Calculated properties

Ca2(CN2)F2 (P-3m1) was studied in r2SCAN meta-GGA, where its vibrational Helmholtz free energy at 50 K equals 79 meV per atom, its vibrational Helmholtz free energy at 100 K equals 78 meV per atom, its vibrational Helmholtz free energy at 200 K equals 69 meV per atom, its vibrational Helmholtz free energy at 298 K equals 52 meV per atom, its vibrational Helmholtz free energy at 600 K equals -34 meV per atom and its vibrational Helmholtz free energy at 1000 K equals -202 meV per atom. ZnAlPSe (R3m) was studied in r2SCAN meta-GGA (remark: signs depend on the cell's orientation), where its piezoelectric modulus e15 equals 0.04 C/m², its piezoelectric modulus e22 equals 0.01 C/m², its piezoelectric modulus e31 equals 0.04 C/m² and its piezoelectric modulus e33 equals 0.13 C/m². Ni2MnPtO8 (P2/m) (T/K = 300) was studied in r2SCAN+U, where its κ-weighted median phonon group velocity for transport along the least conductive direction equals 2.0 km/s and its median lifetime of heat-carrying phonons along the direction of lowest thermal conductivity equals 11 ps. SrAl2As2O7 (R32) (T/K = 300) was studied in r2SCAN meta-GGA, where its intragranular κ_lat along the a axis (grain size 100 nm) equals 3.7 W/(m K), its b-axis lattice thermal conductivity of a single 100 nm grain equals 3.7 W/(m K) and its intragrain lattice thermal conductivity along c for a grain size of 100 nm equals 2.4 W/(m K).